Calculations on a neutral vacant F site (site 2 of 3) in monoclinic MoMnF5 (C2/c, #15) (28-atom cell) with hybrid DFT (HSE06) yield a computed largest energy gap near the Fermi level of 2.111 eV, a computed energy separation between the highest filled and lowest empty states of 2.111 eV, a net μ_spin per cell of 7 μ_B and a largest single-site spin moment (m_max) of 4.064 μ_B.